First-principles data

r2SCAN molecular dynamics gives one impact of a neutral 15 eV Ar atom on SiO2 (amorphous, 1.4 free OH/nm²) (incident along the normal, aimed at a point 0.1 Å from the middle of the widest gap between the top atoms, on a line that passes 0.78 Å from O 3.4 Å below the top and 1.48 Å from Si 3.7 Å below the top, slab at 0 K, depths below the host's highest atom, negative above it) (remark: the total energy wasn't well conserved; one trajectory, not a mean; a learned potential made the glass) an E_kin of the slab at 1.3 fs of 0.00 eV, an E_kin of the slab at 8.8 fs of 0.00 eV, an E_kin of the slab at 16.3 fs of 0.01 eV, an E_kin of the slab at 23.8 fs of 0.08 eV, an E_kin of the slab at 32.8 fs of 1.90 eV and an E_kin of the slab at 46.3 fs of 4.40 eV.

DFT-HSE06 gives interstitial O next to interstitial O in HfZrO4 (space group Pc) (polar orthorhombic phase, Hf and Zr in alternate (001) planes, charge +1, spin 1/2, about C1 symmetry, nucleus: O with 1 O at 1.32 Å, 2 Hf at 2.15 to 2.20 Å and 1 Zr at 2.82 Å, part of the defect, 1.32 Å from the atom with the most spin) (remark: this charge is never the stable one) an isotropic hyperfine interaction with the oxygen-17 nucleus of -30.9 MHz, an axial component of the ¹⁷O hyperfine tensor, (A∥ − A_iso)/2 of -60.2 MHz, an eQV_zz/h at the ¹⁷O nucleus of -14.9 MHz, a η_EFG of 0.54, a local spin population from Voronoi analysis of 0.326 electrons and a PAW-sphere s spin population of the atom of 0.006 electrons.

ωB97X-D3(BJ) predicts that gaseous Ni(PH3) (name: (phosphine)nickel) has a Hirshfeld charge on Ni of -0.09 e and a Hirshfeld charge of the phosphine ligand of 0.09 e.

DFT-r2SCAN predicts that AlN with dual cation substitution by Zn (4.17%) and Si (4.17%) in the layered-hexagonal (h-BN-type) phase, layers held planar (stress-free, Al44Zn2Si2N48 SQS supercell, one configuration) (remark: not checked against measurements) has an energy above the wurtzite phase of 259.2 meV per formula unit.

HSE06 on r2SCAN geometries predicts that a Ga atom (bonded to 4 O; 3.76 Å from the defect) at an O vacancy holding one H (charge -1; as H on metal; the missing O was bonded to 3 Ga; nearest metals In at 1.6 Å, Zn at 1.7 Å, In at 2.6 Å, Ga at 2.7 Å and Zn at 3.9 Å) in non-crystalline In–Ga–Zn oxide with [In]:[Ga]:[Zn] = 1:2:1 (remark: such values missed their lab check; a learned potential made the glass; metals trap two of the electrons, and in HSE06 such forms are almost never as stable as charge +1; the sign means little, as η is near 1) has a C_Q(⁷¹Ga) of 18.1 MHz.

r2SCAN-D4/SMD//B3LYP-D4 predicts that cleavage of the Si–C bond of Si(OSiH3)3–CH3, a molecular model of a low-κ organosilicate dielectric, by a pair of HF molecules in water (microsolvated by 3 additional H2O, c(preassociated etchant) = 1 mol/L, competing associative path, not the lowest path found) (remark: this method missed its lab check) has a free energy of activation ΔG_act (25 °C, max. rise from reactants or any prior minimum) of 164.6 kJ/mol.

DFT-r2SCAN gives P at the coincidence-site-lattice interface Ru(0001)/β-Si3N4(0001) (solute replacing the most open Ru atom, one per 1.58 nm², 25:3 surface-cell coincidence, 30° rotation, strain on Si3N4 2.6% and 2.6%) (remark: not checked against measurements; an idealized interface, with no sites tried inside the Si3N4) a solute segregation energy, referenced to a substitutional site in bulk Ru (negative values favour segregation) of -1.41 eV.

DFT-HSE06 predicts that a substitutional B impurity next to interstitial H in diamond-cubic Ge (most stable configuration of each charge state) has a V_rel (q = 0) of -10.2 Å^3, a strain derivative of the formation energy in charge state 0 under tensile biaxial strain in the (001) plane of 60 meV/%, a strain sensitivity of the defect formation energy under [110] uniaxial tensile stress, signed minimum over orientations (q = 0) of 10 meV/% and a strain sensitivity of the defect formation energy under [110] uniaxial tensile stress, signed maximum over orientations (q = 0) of 48 meV/%.

transition-state theory on r2SCAN+rVV10 gives the reaction HfCp(OMe)3 → HfC8H12O3* + H* + H* (in which further bonds part too; HfCp(OMe)3 = (cyclopentadienyl)trimethoxohafnium) on pristine W(110) (in-plane cell area 1.13 nm², pressure of the gas 10 Pa) (remark: this method missed its lab check on sticking probabilities; other bonds change too; with estimated vibrations) a log10 of the backward rate constant (s⁻¹) at 250 °C of -14.6.

CCSD(T)//ωB97X-D3(BJ) gives the gas-phase dissociative electron attachment e⁻ + AgCl(CO) → AgCl⁻ + CO (remark: not checked against measurements) a thermodynamic threshold (T = 0 K) of -0.43 eV.

r2SCAN-D4//ωB97X-D3(BJ) predicts that gaseous Zr(MeCp)2(OMe)⁻ (singlet, anion of: methoxobis(methylcyclopentadienyl)zirconium) (remark: more diffuse functions might bind the anion more) has a singlet–triplet electronic energy gap (E_T − E_S) of 0.21 eV.

PBE0-D3(BJ)//ωB97X-D3(BJ) predicts that gaseous MoCl3(PMe3)2⁻ (triplet, anion of: trichlorobis(trimethylphosphine)molybdenum) (remark: the singlet is spin-contaminated, so the true gap is probably about twice this) has a ΔE(triplet → singlet) excluding zero-point energy of 0.31 eV.